Calculated properties

At the r2SCAN+rVV10 level, Ga2GeS4Se4Zn3 in P-4, tetragonal shows an average volume per atom of 21.9 A^3/atom.

According to r2SCAN meta-GGA, Mo2O8Th in I4/m, tetragonal has a calculated bandgap of 3.86 eV.

At the r2SCAN meta-GGA level, O40Sn4Ti15W (1-10) in P1, triclinic (remark: may be polar) shows a specific surface energy of 1.12 J m⁻².

At the r2SCAN meta-GGA level, β-BiNbO4 (10-2) shows a specific surface energy of 0.69 J m⁻².

According to r2SCAN meta-GGA, FeNbSn in F-43m, cubic has a theoretical density of 8.08 g/cm3, a decomposition energy (negative if stable) of 85 meV per atom, an E_coh per atom of 4.79 eV/atom and a DOS at the Fermi level of 0.35 per eV per atom.

According to r2SCAN meta-GGA, HfO4Ti in P2_1/c, monoclinic has a shear modulus μ of 56 GPa and a Young modulus of 145 GPa.

At the r2SCAN+rVV10 level, Tl2CdTe4 in I-4 shows a compression modulus of 27 GPa.

According to r2SCAN+U, GaMnO6Sb in P4_2nm, tetragonal has a net spin moment of 0.33 Bohr magnetons per atom.